{"compound": "monoclinic hafnium oxide", "space_group": "P2₁/c", "system": "hydrogen–vacancy complex (Hᵢ–V_O), charge -2, spin 1/2, on the O site with 4 Hf at a mean 2.20 Å, about C1 symmetry, nucleus: Hf with 7 O at 2.05 to 2.33 Å and 1 H at 2.49 Å, 5.67 Å from the atom with the most spin", "method": "PBEsol on HSE06 geometries", "remark": "hardly checked against measurements for such a metal; the orbital term is left out, and may be large; the isotropic part lacks core polarization", "Hf-177 isotropic HFCC [MHz]": 11.9, "axial part (A∥ − A_iso)/2 of the ¹⁷⁷Hf hyperfine tensor [MHz]": 0.18}
{"compound": "interstitial H in amorphous In-Ga-Zn oxide (In:Ga:Zn = 10:1:1)", "system": "charge -1, as a hydroxyl whose O is bonded to In at 2.19 Å, In at 2.20 Å, with the next O 1.73 Å from H", "method": "r2SCAN", "remark": "a learned potential made the glass; this method's wavenumbers just missed their lab check", "harmonic vibrational frequency of the O-H stretch [cm⁻¹]": 3176, "bond length d(O-H) [angstrom]": 0.992, "net atomic charge of H from Bader analysis [e]": 0.61}
{"compound": "decomposition of surface-bound SiH₃SiH₂ to SiH₃* and SiH₂* on Ru/Si-terminated CsCl-type RuSi (110)", "method": "RPBE//rev-vdW-DF2", "remark": "not checked against measurements; a bond is so stretched that an adsorbate may be little more than its pieces", "ΔEr (each adsorbed species calculated separately) [eV]": 0.21}
{"compound": "polar orthorhombic (Pca21) Hf₀.₅Zr₀.₅O₂ with Gd on 6.25% of the cation sites and F on 3.12% of the anion sites", "system": "no applied stress, one quasirandom Hf₁₅Zr₁₅Gd₂O₆₂F₂ supercell, single-domain homogeneous reversal, Pbcm-mediated, O crossing from one side of the cation planes to the other", "method": "r2SCAN", "remark": "the same calculation in r2SCAN+rVV10 missed its lab check; real films switch at far lower fields", "intrinsic Ec from the steepest slope of the path (forward) [MV/cm]": 15.8, "intrinsic coercive field for backward switching, from the steepest slope of the energy path [MV/cm]": 15.7}
{"compound": "Si₀.₅Ge₀.₅(100)(2×1) with one H at each end of every dimer, after taking up 0.8 × 10¹⁴ HF/cm²", "system": "recoil ejection of F from the surface, single trajectory, F bonded to 1 surface Si atom and 0.76 Å lower than the highest atom, given 8.212 eV of kinetic energy along the outward normal, 1.22 nm² supercell, T = 0 K", "method": "r2SCAN molecular dynamics", "E_kin,⊥ of the F atom at 6 fs [eV]": 7.34, "E_kin,⊥ of the F atom at 12.54 fs [eV]": 5.69, "E_kin,⊥ of the F atom at 18.66 fs [eV]": 4.34, "E_kin,⊥ of the F atom at 27.06 fs [eV]": 2.96, "E_kin,⊥ of the F atom at 37.56 fs [eV]": 1.88, "E_kin,⊥ of the F atom at 49.56 fs [eV]": 1.32}
{"compound": "gas-phase reaction Mo((CH3)3CN)2Cl2 → Mo(CH3C(CH3)N)((CH3)3CN)Cl2 + CH3", "method": "optB88-vdW//PBE0-D3(BJ)", "remark": "not checked against measurements", "ΔrH(298 K) [kJ mol⁻¹]": 249.6}
{"compound": "bixbyite indium oxide", "system": "vacancy–beryllium complex (V_In–Be_In), minimum-energy geometry along the jump path", "method": "PBEsol", "remark": "the pair may not be bound; a rival form or path lies close; not checked against measurements", "trace of the relaxation volume tensor for q = -4, EF at the VBM [Å3]": 4.0, "relaxation volume (charge state -4, electron reservoir at the CBM) [Å3]": -17.2}
{"compound": "CoCl* + H* → Co* + HCl* on Co/Si-terminated CoSi₂(110)", "method": "harmonic transition-state theory on r2SCAN+rVV10//rev-vdW-DF2", "remark": "the same calculation in rev-vdW-DF2 missed its lab check on barriers", "log10 k_fwd (s⁻¹ per site, unit coverages) at 200 °C": 3.7, "log10 k_fwd (s⁻¹ per site, unit coverages) at 300 °C": 5.3, "log10 k_fwd (s⁻¹ per site, unit coverages) at 400 °C": 6.5, "log10(k_rev/s⁻¹) at 300 °C, per site at unit coverages": 11.3}
{"compound": "vanadium–nickel neutral-atom pair in isolation", "system": "lowest state found, head-on (180° c.m. scattering), c.m. energies", "method": "scalar-relativistic PBE0", "remark": "not checked against measurements", "distance of closest approach at 1 eV [angstrom]": 1.618, "distance of closest approach at 3 eV [angstrom]": 1.503, "distance of closest approach at 10 eV [angstrom]": 1.319, "distance of closest approach at 30 eV [angstrom]": 1.130, "distance of closest approach at 100 eV [angstrom]": 0.907, "distance of closest approach at 300 eV [angstrom]": 0.703}
{"compound": "disilicon dinitride oxide", "space_group": "Cmc2₁", "system": "platinum substituting for silicon (Pt_Si)", "method": "HSE06", "nearest-neighbour Pt–O distance, charge state +1 [angstrom]": 1.88, "Pt displacement from the ideal lattice site, charge state +1 [angstrom]": 0.28, "nearest-neighbour Pt–O distance, charge state 0 [angstrom]": 1.95, "Pt displacement from the ideal lattice site, charge state 0 [angstrom]": 0.37, "nearest-neighbour Pt–O distance, charge state -1 [angstrom]": 1.97, "Pt displacement from the ideal lattice site, charge state -1 [angstrom]": 0.42}
{"compound": "O_i in a-In-Zn-O (In:Zn = 1:5)", "system": "at a site where it rests at charge 0 as a peroxide ion, with O bonded to Zn at 1.99 Å, In at 2.21 Å, and O bonded to Zn at 2.03 Å, In at 2.20 Å, In at 2.47 Å", "method": "HSE06", "remark": "a learned potential made the glass; not checked against measurements, and a related check on crystals missed; a single hole may be bound too weakly; one site in one model; includes a lasting rearrangement of the glass", "(0/1-) acceptor level below the conduction band [eV]": 0.28, "(1-/2-) double acceptor level below the conduction band [eV]": 1.16, "(0/1-) acceptor level above the valence band [eV]": 1.84, "(1-/2-) double acceptor level above the valence band [eV]": 0.96}
{"compound": "amorphous oxide with a metal composition of In:Ga:Zn = 1:3:6", "system": "O atom (bonded to 1 In and 3 Zn; 3.43 Å from the defect) at interstitial H (charge -1; as a hydroxyl; nearest metals Zn at 2.4 Å, Ga at 2.4 Å, Zn at 2.6 Å, Ga at 2.9 Å and Zn at 3.2 Å)", "method": "LAK on r2SCAN geometries", "remark": "such values missed their lab check; a learned potential made the glass; it may ionize in a larger cell; metals trap two of the electrons, and in HSE06 such forms are almost never as stable as charge +1", "¹⁷O quadrupolar coupling constant C_Q [MHz]": 1.74}
{"compound": "gaseous Mo(iPrCp)2H2⁻", "system": "doublet, anion of: dihydridobis(isopropylcyclopentadienyl)molybdenum", "method": "ωB97X-D3(BJ)", "remark": "the ion is at best metastable", "highest Hirshfeld spin population on one isopropylcyclopentadienyl ligand": 0.17, "Hirshfeld atomic spin population of each lone hydrogen atom on the central molybdenum": 0}
{"compound": "a-Si₃N₄ surface bearing 4.3 NH₂ groups and 4.3 NH groups per nm²", "system": "dichlorobis(cyclopentadienyl)hafnium adsorbed, surface cell area 1.16 nm²", "method": "transition-state theory on rev-vdW-DF2//r2SCAN+rVV10", "remark": "not checked against measurements; one patch of a glass that a learned potential made; the reference surface relaxed to a lower form; the slab has a lower form", "Arrhenius E_des for intact molecular desorption at 250 °C [eV]": 0.74, "base-10 logarithm of the rate constant for desorption of the intact molecule in s⁻¹ at 150 °C": 9.0, "base-10 logarithm of the rate constant for desorption of the intact molecule in s⁻¹ at 250 °C": 10.7, "base-10 logarithm of the rate constant for desorption of the intact molecule in s⁻¹ at 350 °C": 11.8, "base-10 logarithm of the rate constant for desorption of the intact molecule in s⁻¹ at 450 °C": 12.6}
{"compound": "zinc oxide", "system": "sulfur–silver complex (S_O–Ag_Zn), charge +3, atom: S with 2 O at 1.62 Å, 1 Ag at 2.32 Å and 1 Zn at 2.71 Å, part of the defect", "method": "HSE06 ΔSCF on r2SCAN geometries", "remark": "such values missed their lab check, which had only other elements", "S 2p core-level shift with respect to S_O in the 0 charge state [eV]": 5.56}
{"compound": "amorphous In-Ga-Zn oxide (In:Ga:Zn = 2:1:1)", "system": "In atom (neighbours O at 2.09, 2.16, 2.17, 2.17, 2.19 and 2.59 Å; nearest metal Ga at 3.00 Å; 4.67 Å from the defect) at an O vacancy (charge +1; the missing O was bonded to 1 In, 1 Ga and 1 Zn; nearest metals Ga at 1.8 Å, In at 2.3 Å, Zn at 2.6 Å, Ga at 3.4 Å and Zn at 3.5 Å)", "method": "HSE06 on r2SCAN geometries", "remark": "a learned potential made the glass; it may ionize in a larger cell; this form is never the stable one in HSE06", "s-projected atomic spin population (PAW sphere) [electrons]": 0.003, "on-site p spin magnetisation within the PAW radius [electrons]": 0.001, "local d spin magnetization in the PAW sphere [electrons]": 0.000}
{"compound": "single Ti atom on freestanding graphene with an alternating N/O-substituted divacancy of 4 rim atoms", "system": "at the first-order saddle point of the penetration path", "method": "r2SCAN+rVV10", "remark": "the spin state depends on the k-mesh", "m_Hirshfeld(Ti) [μB]": 1.64, "spin moment of the whole cell (N↑ − N↓) [μB]": 2}
{"compound": "bare Co(0001) surface", "system": "reaction Mo(C6H6)2 → C12H11Mo* + H* (by C-H scission), surface cell area 0.84 nm²", "method": "rev-vdW-DF2//r2SCAN+rVV10", "remark": "not checked against measurements; a structure isn't fully relaxed", "reaction energy from the separated reactants to the adsorbed products, with the surface annealed [eV]": -1.76}
{"compound": "amorphous SiO₂ with 4.1 OH/nm²", "system": "tetrakis(dimethylamido)zirconium adsorbed on a full inhibitor layer of acetic acid (bound by AcOH + OH* → C2H3O2* + H2O; 3.4 per nm²), less one molecule per cell,, at a gas pressure of 10 Pa, in a 1.45 nm² simulation cell", "method": "transition-state theory on r2SCAN+rVV10", "remark": "not checked against measurements; one patch of a glass that a learned potential made; the slab has a lower form; with estimated vibrations", "log10 of the fractional coverage of physisorbed or chemisorbed intact molecules in equilibrium with the gas at 250 °C, not counting reactions": -9.4}
{"compound": "loss of one H atom from adsorbed CH₃CH₂CH₂ to the Rh(111) surface, leaving CH₃CH₂CH* and H*", "method": "harmonic transition-state theory on rev-vdW-DF2", "remark": "this method missed its lab check on barriers", "log10(kf/s⁻¹) at 200 °C": 11.2, "log10(kf/s⁻¹) at 300 °C": 11.6, "log10(kf/s⁻¹) at 400 °C": 11.8, "log10(k_rev/s⁻¹) at 300 °C, per site at unit coverages": 7.1}
{"compound": "an isolated pair of neutral Cu and Os atoms", "system": "lowest electronic state found, classical scattering by the repulsive part of the potential, by centre-of-mass energy", "method": "scalar-relativistic PBE0", "remark": "not checked against measurements", "MTCS at 100 eV [Å²]": 4.22, "MTCS at 300 eV [Å²]": 2.75, "MTCS at 1000 eV [Å²]": 1.60, "MTCS at 3000 eV [Å²]": 0.908}
{"compound": "the gas-phase reaction Mo(MeCp)(CO)(NO) + B(OH)(OSiH3)2 → MoH(OB(OSiH3)2)(MeCp)(CO)(NO)", "system": "second reactant: a molecular model of boron's hydroxyl; surface modeled: silica", "method": "ωB97M-V//ωB97X-D3(BJ)", "transmission coefficient κ (Eckart tunneling, highest TS, 100 °C)": 1, "transmission coefficient κ (Eckart tunneling, highest TS, 200 °C)": 1, "transmission coefficient κ (Eckart tunneling, highest TS, 300 °C)": 1, "transmission coefficient κ (Eckart tunneling, highest TS, 400 °C)": 1}
{"compound": "low-density a-InGaZnO₄ (ρ = 4.75 g/cm³)", "system": "O atom (bonded to 1 In and 2 Zn; 3.29 Å from the defect) at interstitial H (charge -1; as H on metal; nearest metals In at 1.7 Å, Zn at 2.8 Å, Ga at 3.6 Å and Ga at 3.8 Å)", "method": "HSE06 on r2SCAN geometries", "remark": "such values missed their lab check; a learned potential made the glass; usually not the lowest form at this charge", "¹⁷O quadrupolar coupling constant C_Q [MHz]": 4.74}
{"compound": "rutile-phase TiO₂ containing 1 Al in place of Ti and 1 Cl in place of O per 8 formula units", "system": "most stable arrangement identified, unstressed, Cm (No. 8), ideal rutile frame with a ≤ b, mechanically clamped monodomain at 0 K", "method": "PBEsol", "remark": "the same calculation in r2SCAN+rVV10 missed its lab check; the cell is polar, so this may be a frozen ferroelectric's response; undoped rutile TiO2 comes out much too soft", "smallest principal value of the zero-frequency dielectric tensor": 28.5, "median eigenvalue of the static permittivity tensor εs": 84.8, "largest eigenvalue of the static dielectric tensor": 94.0}